First-principles data

Formula  Space group  System  Method  Average nearest-neighbor distance [Å]  Distance between the top and bottom atomic planes of the slab [Å]  min. internuclear distance [Å]
(100) FeTlSe2 surface  C2/m  t_film = 5.1 Å  GGA-PBEsol  2.410  3.673  2.234